Simulation summary

We ran r2SCAN meta-GGA on a complex of a B-for-Al substitution and a Si-for-Al substitution in w-AlN (q = 0, point group C1) and found that its mean B–N distance (defect B to 3 N neighbours) is 1.602 Å, its d<sub>min</sub>(Si–N) at the defect is 1.690 Å and its total spin magnetic moment is 1 Bohr magnetons.